Simulation summary

O_i in A-type La2O3 (charge -1, spin 1/2, about C2h symmetry, nucleus: La with 7 O at 2.35 to 2.72 Å, 4.82 Å from the atom with the most spin, mean of 2 alike) was studied in HSE06 (remark: this charge is never the stable one), where its integrated spin magnetization in the atom's Voronoi volume equals 0.006 electrons, its l = 0 projected spin population in the atom's PAW sphere equals 0.001 electrons, its site-projected net spin of p character (PAW sphere) equals 0.003 electrons, its d-projected spin magnetization within the atom's PAW sphere equals 0.002 electrons and its f-projected spin magnetization within the atom's PAW sphere equals 0.001 electrons.

Within r2SCAN+SOC, the tungsten cobalt boride W3CoB3 (space group Cmcm) (r2SCAN-optimized geometry with lattice parameters a < b < c) is found to have a Sharvin conductance per unit area through the (001) plane of 0.364 ×10¹⁵ S/m², a Sharvin conductance per unit area through the (100) plane of 0.335 ×10¹⁵ S/m², a Sharvin conductance per unit area through the (010) plane of 0.277 ×10¹⁵ S/m², a Sharvin conductance per unit area through the (110) plane of 0.329 ×10¹⁵ S/m², a Sharvin conductance per unit area through the (101) plane of 0.339 ×10¹⁵ S/m² and a Sharvin conductance per unit area through the (011) plane of 0.317 ×10¹⁵ S/m².

A Ga atom (bonded to 4 O; 2.90 Å from the defect) at interstitial H (charge +1; as a hydroxyl; nearest metals Ga at 2.4 Å, In at 2.7 Å, Ga at 2.8 Å, Zn at 2.9 Å and Ga at 2.9 Å) in a-InGaZnO4 at a low density of 5.53 g/cm³ was studied in HSE06 on r2SCAN geometries (remark: such values missed their lab check; a learned potential made the glass), where its NQCC C_Q for Ga-71 equals 24.3 MHz.

Within r2SCAN ΔSCF on r2SCAN+rVV10 geometries, an O atom (in ClMoO2; bonded to Mo; one of 2 alike) of the adsorbed product of the step Si-H* + MoO2Cl2 → Si-MoO2Cl* + HCl on H/Si(111) (1 ML, one H on each top Si) (coverage = 0.87/nm2) (remark: not checked against measurements; the product may have lower forms; less sure, as electrons probably drifted into a level that the hole pulls down) is found to have a chemical shift ΔEb of the oxygen 1s binding energy relative to oxygen bonded to molybdenum in MoO2Cl2 vapour of -3.13 eV and an electronic relaxation part of the oxygen 1s XPS shift, referenced to O attached to Mo in MoO2Cl2 vapour of -2.38 eV.